DFT results

Crystal & Case & Theory & Remark & Result \\
\hline
Si(110), with one H on each top Si atom & etch step (*Si)(*SiH)2SiH + HF(g) + HF(g) → (*Si)(*SiH)2SiF + HF(g) + H2(g) (HF replacing H, with a second HF as the proton's relay), 1.25 nm² cell & r²SCAN+rVV10 & its k-points omit Γ, so the gap may be too wide & highest occupied level of the slab relative to the vacuum level before reaction -5.31 eV; pre-reaction lowest unoccupied energy level of the slab with respect to vacuum -3.23 eV; highest occupied eigenvalue of the reacted slab, referenced to the vacuum level, with no gas-phase products present -5.45 eV \\
SiO$_2$(101) surface in the α-cristobalite phase with a silanol number of 4.9 OH/nm² (single silanols) & etch step (*O)GeF3 + HCl(g) → *OH + GeClF3(g) (HCl breaking the last Ge-O back bond; once the site has reacted with 2 HF; Ge in place of the reacting Si atom; the site also has a dative bond to *OH), 1.63 nm² cell & r²SCAN+rVV10 & - & highest occupied level of the slab relative to the vacuum level before reaction -8.01 eV; pre-reaction lowest unoccupied energy level of the slab with respect to vacuum -2.61 eV; highest occupied eigenvalue of the reacted slab, referenced to the vacuum level, with no gas-phase products present -8.06 eV; E$_{LUMO}$ − E$_{vac}$ of the slab (after the step, any gaseous product desorbed) -1.61 eV \\
fluorinated α-Al$_2$O$_3$(0001) (15.3 bridging F nm⁻²) after exchange of 2.2 O nm⁻² for 2 F apiece & 1.37 nm² cell & HSE06//r²SCAN+rVV10 & a rebuilt layer, which a real surface needn't reach & E$_{HOMO}$ of the slab (vs. vacuum level) -9.97 eV; CBM of the slab vs. vacuum -2.20 eV \\
(0001) face of beta-Si$_3$N$_4$ with a mixed termination of 6.0 Cl and 6.0 NH per square nanometre & 1.50 nm² cell & r²SCAN+rVV10 & one edge is a state of the slab's back & absolute energy of the slab's highest occupied level (vs. vacuum) -6.46 eV; LUMO energy of the slab relative to the vacuum level -1.82 eV \\
adsorbate-free m-HfO$_2$($\bar{1}$11) & 1.31 nm² cell & r²SCAN+rVV10 & - & E$_{HOMO}$ of the slab (vs. vacuum level) -6.86 eV; CBM of the slab vs. vacuum -2.30 eV \\
hydroxylated wurtzite ZnO(0001) with 5.6 bridging OH per nm², after adsorbing 0.9 HCl per nm² & 1.08 nm² cell & HSE06//r²SCAN+rVV10 & a rebuilt layer, which a real surface needn't reach; the polar slab has an unscreened field & E$_{HOMO}$ of the slab (vs. vacuum level) -6.40 eV; CBM of the slab vs. vacuum -3.45 eV \\
Si0.5Ge0.5(100)-(2×1), with one H on each dimer atom & etch step (*Si)Si(OH)3 + H2O(g) → *SiH + Si(OH)4(g) (H2O breaking the last Si-Si back bond; once the site has reacted with 2 H2O), at the Si that starts bonded to O at 1.63, O at 1.64, O at 1.65 and Si at 2.36 Å, whose 2.36 Å bond breaks, 1.22 nm² cell & r²SCAN+rVV10 & its k-points omit Γ, so the gap may be too wide; may include the relief of strain in an etched pit; one random arrangement of the alloy & highest occupied eigenvalue of the reacted slab, referenced to the vacuum level, with no gas-phase products present -5.07 eV; E$_{LUMO}$ − E$_{vac}$ of the slab (after the step, any gaseous product desorbed) -3.24 eV \\